DFT results

## thermal ALD of PtSi on Si-terminated PtSi(011) (axes b < a < c) from Pt(CH3)2(CO)2, then SiH4, doses: 10 Pa for 2 s then 100 Pa for 10 s, with 5 s purges
a mean-field microkinetic model on optB88-vdW//rev-vdW-DF2 (worse than guessing on published processes) results
remark: this model missed its lab check; growth from the precursor alone may be false; the model has no sink for the precursor's carbon, so any that stays limits growth; saturation is unsure, as dense layers rebuild the surface; unlimited, CVD-like growth from an endless supply of gas, with solid C favoured
net Pt growth per cycle (300 °C): 1.3 atoms/nm²
net Si growth per cycle (300 °C): 1.3 atoms/nm²
net Pt growth per cycle (400 °C): 9.6 atoms/nm²
net Si growth per cycle (400 °C): 9.5 atoms/nm²